Simulation summary

Dy2O3 in Ia-3, Ni in an interstitial position (Ni_{i}) by DD-RSH-CAM (remark: a lower state may be missing; less sure for a partly filled d or f shell; the host's gap may be too wide; this method missed its lab check) -> ε(2+/1+) − E_v 4.79 eV, E_c − ε(2+/1+) 1.93 eV, ε(1+/0) − E_v 5.92 eV, E_c − ε(1+/0) 0.80 eV
a-HfO2 between two TiN(001) contacts, O atom (bonded to 3 Hf at 1.99 to 2.19 Å; 2.2 Å from the defect's centre; 3.6 Å into the amorphous HfO2 from the electrode's outer plane) at interstitial F (1.7 Å into the amorphous HfO2 from the electrode's outer plane) in a stack by PBEsol ΔSCF on r2SCAN geometries (remark: atoms' shifts narrowly missed their lab check; one small model of the interface; the stack has a lower, rebuilt form; includes a wider rearrangement of the stack; atoms move off their sites; the oxide's binding energies are probably too high) -> O 1s BE (vs. E_F, calibrated to one measured line) 530.94 eV
Cu in Fm-3m, randomly placed Ru atoms on Cu sites, 12.0 per 100 lattice sites by PBEsol -> D_calc 9.71 g/cc, volumetric strain with respect to the ideal crystal with an equal number of sites (error bar of at least 0.5 percentage points) 3.3 %
(101)-oriented α-cristobalite SiO2 with a single-silanol surface concentration of 4.9 × 10¹⁴ cm⁻², C atom (in C8H23N4Ta; bonded to 3 H and N; one of 7 alike) of the adsorbed product of the step O-Ta(NMe2)4* + H → O-Ta(NMe2)3(NMeCH2)* + H2 (earlier: Ta(NMe2)5 binds at O-H and loses NMe2 as HNMe2), adsorbed at a surface density of 0.61 × 10¹⁴ per cm² by PBEsol ΔSCF on r2SCAN+rVV10 geometries (remark: not checked against measurements; the product may have lower forms) -> shift of the C 1s binding energy relative to C bonded to 3 H and N in gaseous Ta(NMe2)5 0.26 eV
hydroxylated α-Al2O3(0001) slab bearing 15.3 bridging OH per square nanometer of surface, band of the scissor of CH2 bonded to two C (one mode per cell) at the reacting site after the step O-H* + Ru(EtCp)2 → O-Ru(EtCp)* + EtCpH, lateral cell size 1.4 nm² by PBEsol (remark: such values missed their lab check in r2SCAN+rVV10; the product may have lower forms) -> harmonic vibrational wavenumber ν̃ 1393 cm-1
a-InGaO (In:Ga = 1:1), O atom (neighbours Ga at 2.01 Å (which has 5 O), In at 2.16 Å (5 O), In at 2.24 Å (4 O), In at 2.34 Å (6 O); 2.62 Å from the defect) at an O vacancy (charge +2; the missing O was bonded to 2 In and 1 Ga; nearest metals In at 2.3 Å, In at 2.4 Å, Ga at 3.3 Å, In at 3.4 Å and In at 3.6 Å) by r2SCAN with a full core hole (remark: such values missed their lab check; a learned potential made the glass) -> ΔE_onset (O K-edge XAS, relative to the same atom without the defect) -0.48 eV, change in oxygen K-edge X-ray absorption centroid energy from that of the same atom without the defect -0.21 eV
non-crystalline AlOF, ligand transfer F* + GaCl3 → Cl* + GaFCl2, which hands Cl to a top Al atom (originally bonded to 4 F and 2 O), lateral cell area of 1.39 nm² by RPBE//r2SCAN+rVV10 (remark: not checked against measurements; one site of one small amorphous model; the starting site has a lower form) -> adsorption energy before reaction (negative if bound) -0.27 eV, energy of reaction between the separated reactants and the separated products 0.76 eV
fluorinated monoclinic HfO2(-111), with 18.3 F per nm², intact adsorbed MeSH, coverage 0.76 per nm² by r2SCAN on r2SCAN+rVV10 geometries (remark: the surface is metastable, as it has a lower form; a bond of the surface opens) -> E_vac(with adsorbate) − E_vac(without adsorbate) -0.52 eV